Computed values

We ran transition-state theory on HSE06-D3(BJ)//r2SCAN+rVV10 on tricarbonyl(trimethylenemethane)ruthenium adsorbed on a full inhibitor layer of phenol (bound by phenol + OH* → C6H5O* + H2O; 4.1 per nm²), less one molecule per cell, on non-crystalline SiO2 with 4.1 surface OH groups per square nanometer (1.45 nm² supercell, gas pressure 10 Pa) (remark: not checked against measurements; one patch of a glass that a learned potential made; the slab has a lower form; with estimated vibrations) and found that its log10 of the equilibrium fractional coverage by the intact molecule at 250 °C, ignoring reactions is -8.0.

We ran transition-state theory on r2SCAN+rVV10 on tetrakis(ethylmethylamido)hafnium adsorbed on a full inhibitor layer of aniline (bound by aniline → C6H6N* + ½ H2; 2.7 per nm²) on bare W(110) slab (1.48 nm² supercell, gas pressure 10 Pa) (remark: not checked against measurements; with estimated vibrations) and found that its log10 of the equilibrium fractional coverage by the intact molecule at 250 °C, ignoring reactions is -7.5.